First-principles data

Dicarbonyl(cyclopentadienyl)cobalt adsorbed on a full inhibitor layer of butanethiol (bound by BuSH → C4H9S* + ½ H2; 6.1 per nm²) on clean (0001) surface of cobalt (supercell area of 1.47 nm²) was studied in r2SCAN+rVV10, where its shortest H···H distance between the molecule and an inhibitor equals 2.35 Å, its precursor Co height relative to the top of the undisturbed layer (highest heavy atom) equals 3.4 Å and its q_Bader of the adsorbed molecule equals 0.00 e.
Within transition-state theory on r2SCAN+rVV10, triethylaluminium adsorbed on a full inhibitor layer of aniline (bound by aniline → C6H6N* + ½ H2; 2.7 per nm²) on clean (110) surface of tungsten (lateral cell area 1.48 nm², under 10 Pa of gas) (remark: not checked against measurements; with estimated vibrations) is found to have a log₁₀ of the equilibrium fractional surface coverage of the undissociated molecule at 250 °C, reactions excluded of -2.1.
Within r2SCAN+rVV10, MoCl5 adsorbed on a full inhibitor layer of (dimethylamino)trimethylsilane (bound by SiMe3(NMe2) → SiC5H14N* + ½ H2; 2.0 per nm²) on clean (100) surface of copper (supercell area of 1.01 nm²) (remark: the adsorbed precursor is ionized, so this holds only at about one per cell) is found to have a minimum Cl(molecule)–Cu(surface) distance of 3.10 Å, a precursor Mo height relative to the top of the undisturbed layer (highest heavy atom) of 0.4 Å and a q_Bader of the adsorbed molecule of -0.88 e.
Within rev-vdW-DF2//r2SCAN+rVV10, the reaction HfCl4 → HfCl3* + Cl* at a full inhibitor layer of butyl(dimethylamino)dimethylsilane (bound by SiMe2(nBu)(NMe2) + H* → SiC6H15* + C2H7N; 2.5 per nm²), less one molecule per cell, on amorphous HfO2 with 6.7 OH per nm² (1.19 nm² cell) (remark: not checked against measurements; one patch of a glass that a learned potential made) is found to have an energy change of reaction from isolated reactants to adsorbed products of -0.88 eV.
Within transition-state theory on HSE06-D3(BJ)//r2SCAN+rVV10, dicobalt hexacarbonyl tert-butylacetylene adsorbed on a-Si3N4 with 4.3 NH2/nm² and 4.3 NH/nm² (supercell area of 1.16 nm²) (remark: not checked against measurements; a lower, reacted state exists; one patch of a glass that a learned potential made; the slab has a lower form) is found to have an Arrhenius activation energy for molecular desorption (250 °C) of 0.96 eV, a 150 °C rate constant for desorption as the intact molecule, as log10(k/s⁻¹) of 7.3, a 250 °C rate constant for desorption as the intact molecule, as log10(k/s⁻¹) of 9.5, a 350 °C rate constant for desorption as the intact molecule, as log10(k/s⁻¹) of 11.0 and a 450 °C rate constant for desorption as the intact molecule, as log10(k/s⁻¹) of 12.0.
MoO2Cl2 adsorbed on a full inhibitor layer of bis(dimethylamino)dimethylsilane (bound by SiMe2(NMe2)2 → SiC4H12N* + C2H6N*; 1.3 per nm²) on bare TiSi2 (C54) (001) (lateral cell area 1.57 nm², under 10 Pa of gas) was studied in transition-state theory on r2SCAN+rVV10 (remark: not checked against measurements; the slab has a lower form; with estimated vibrations), where its log₁₀ of the equilibrium fractional surface coverage of the undissociated molecule at 400 °C, reactions excluded equals 0.0.
The reaction Ru(CO)3(tmm·H)* + H2 → RuH(CO)3(tmm·H)* + H* (with that H on an atom that held the fragment) on amorphous WO3 with 4.1 OH per nm² (a model of tungsten's native oxide), carrying the product of O-H* + Ru(tmm)(CO)3 → O-Ru(CO)3(tmm·H)* (1.46 nm² cell) was studied in HSE06-D3(BJ)//r2SCAN+rVV10 (remark: not checked against measurements; a product has no bond to the surface, and might desorb; one patch of a glass that a learned potential made; other bonds change too), where its reaction energy from the separated reactants to the adsorbed products, with the surface annealed equals -0.38 eV.
Within transition-state theory on ωB97M-V//r2SCAN+rVV10, the reaction O-H* + Mo(MeCp)(CO)2(NO) → O-Mo(CO)2(NO)* + MeCpH (Mo(MeCp)(CO)2(NO) = dicarbonyl(methylcyclopentadienyl)(nitrosyl)molybdenum) at a full inhibitor layer of bis(dimethylamino)dimethylsilane (bound by SiMe2(NMe2)2 + H* → SiC4H12N* + C2H7N; 2.1 per nm²), less one molecule per cell, on amorphous SiO2 with 4.1 OH per nm² (1.45 nm² cell, gas at 10 Pa) (remark: not checked against measurements; a higher saddle may lie on the way; an unconfirmed saddle; one patch of a glass that a learned potential made; the reference layer relaxed to a lower form; the slab has a lower form; with estimated vibrations) is found to have a kB T² d ln k/dT for the reaction from the adsorbed state at 250 °C of 1.87 eV, a log10(k/s⁻¹) from the adsorbed state at 250 °C of -6.1, a log kb (base 10, backward reaction, s⁻¹) at 250 °C of 3.3 and a log10 of the reaction probability per impingement at T = 250 °C of -16.6.
Within transition-state theory on rev-vdW-DF2//r2SCAN+rVV10, the reaction Si-H* + Ru(tmm)(CO)3 → Si-Ru(CO)3(tmm·H)* (Ru(tmm)(CO)3 = tricarbonyl(trimethylenemethane)ruthenium) on Si(100)-(2×1):OH,H (one pair per dimer, OH confined to one side of the dimer row) (lateral cell area 1.18 nm², under 10 Pa of gas) (remark: this method missed its lab check on sticking probabilities; from a constrained structure, not a true saddle; the product can fall back, so it assumes a further step that takes 1 s; with estimated vibrations) is found to have a log10 of the net rate per site in s⁻¹ at 150 °C, ignoring competing reactions of -14.2, a log10 of the net rate per site in s⁻¹ at 250 °C, ignoring competing reactions of -11.7, a log10 of the net rate per site in s⁻¹ at 350 °C, ignoring competing reactions of -10.9 and a log10 of the net rate per site in s⁻¹ at 450 °C, ignoring competing reactions of -11.3.
Tricarbonyl(trimethylenemethane)ruthenium adsorbed on a full inhibitor layer of butylsilane (bound by SiH3(nBu) → SiC4H10* + H2; 6.3 per nm²), less one molecule per cell, on clean (0001) surface of ruthenium (lateral cell area 1.57 nm², under 10 Pa of gas) was studied in transition-state theory on r2SCAN+rVV10 (remark: not checked against measurements; the reference layer relaxed to a lower form; with estimated vibrations), where its log₁₀ of the equilibrium fractional surface coverage of the undissociated molecule at 250 °C, reactions excluded equals -10.4.
Within transition-state theory on r2SCAN+rVV10, H2O adsorbed on a full inhibitor layer of 3-hexyne (bound by hexyne + H* → C6H11*; 2.8 per nm²) on wurtzite CoO(0001) with 5.7 bridging OH per nm² (a model of cobalt's native oxide) (1.40 nm² cell, gas at 10 Pa) (remark: this method missed its lab check on layers' densities and losses; includes a rearrangement of the surface) is found to have a log₁₀ of the equilibrium fractional surface coverage of the undissociated molecule at 250 °C, reactions excluded of -4.4.
Within r2SCAN+rVV10, the reaction C6H5S* + H2 → PhSH + H* at a full inhibitor layer of benzenethiol (bound by PhSH → C6H5S* + ½ H2; 2.8 per nm²) on bare TiN(100) surface (supercell area of 1.78 nm²) is found to have a dTS(H–S) of the bond formed in the reaction of 1.45 Å, a H-H separation in the transition state, bond broken in the reaction of 1.42 Å, a dTS(S–Ti) of the bond cleaved in the reaction of 2.63 Å, a minimum possible magnitude of the transition state's imaginary frequency of 644 cm^-1 and a ZPE contribution to the energy of the transition state measured from the separated reactants of 0.05 eV.
The reaction O-H* + Ru(dmbd)(CO)3 → O-Ru(CO)3(dmbd·H)* (Ru(dmbd)(CO)3 = tricarbonyl(2,3-dimethylbutadiene)ruthenium) on OH-terminated wurtzite ZnO(0001) with a bridging hydroxyl density of 5.6 nm⁻² (supercell area of 1.08 nm²) was studied in optB88-vdW//r2SCAN+rVV10 (remark: r2SCAN+rVV10 missed its lab check on barriers; a lower path may exist; a lower, reacted state exists; the polar slab has an unscreened field), where its reaction barrier from the adsorbed state equals 1.61 eV.
Within optB88-vdW//r2SCAN+rVV10, the reaction Ru(EtCp)(dmpd) → RuC14H20* (in which its Ru-C bond parts; Ru(EtCp)(dmpd) = (2,4-dimethylpentadienyl)(ethylcyclopentadienyl)ruthenium) on a-MoO3 with 4.1 OH/nm² (Mo native oxide model) (supercell area of 1.46 nm²) (remark: r2SCAN+rVV10 missed its lab check on barriers; a spin crossing wasn't calculated; an approximate top, which may be no true saddle; an electron probably moves on adsorption; its electronic state is in doubt; one patch of a glass that a learned potential made; the adsorbed molecule is an ion; the path was followed in a higher electronic state) is found to have a reaction barrier from the adsorbed state of 0.72 eV.
The reaction O-[C3H9Si]* + HfCl4 → O-HfCl3* + [C3H9Si]Cl at a full inhibitor layer of (dimethylamino)trimethylsilane (bound by SiMe3(NMe2) + H* → SiC3H9* + C2H7N; 3.0 per nm²) on hydroxylated monoclinic ZrO2(-111), with 4.5 bridging OH per nm² (1.33 nm² cell, gas at 10 Pa) was studied in transition-state theory on HSE06-D3(BJ)//r2SCAN+rVV10 (remark: not checked against measurements; from a constrained structure, not a true saddle; the top may be a constrained point on the way into the layer; with estimated vibrations), where its log10 of the net rate per site in s⁻¹ at 150 °C, ignoring competing reactions equals -6.8, its log10 of the net rate per site in s⁻¹ at 250 °C, ignoring competing reactions equals -5.9 and its log10 of the net rate per site in s⁻¹ at 350 °C, ignoring competing reactions equals -5.3.
Within optB88-vdW//r2SCAN+rVV10, the reaction [C6H5FN]* + MoCl5 → Cl* + [C6H5FN]MoCl4 at a full inhibitor layer of FC6H4NH2 (bound by FC6H4NH2 + OH* → C6H5NF* + H2O; 3.6 per nm²), less one molecule per cell, on amorphous Al2O3 with 7.2 OH per nm² (1.11 nm² cell) (remark: not checked against measurements; from a constrained structure, not a true saddle; one patch of a glass that a learned potential made; the products lie above the transition state; the slab has a lower form) is found to have a transition-state energy referenced to the reactants at infinite separation of -0.20 eV.